Simulation summary

Task: estimate the r2SCAN+U+rVV10 result for CrTlLi₂Br₆ (R3).
Answer: enthalpy of formation -1.2 eV per atom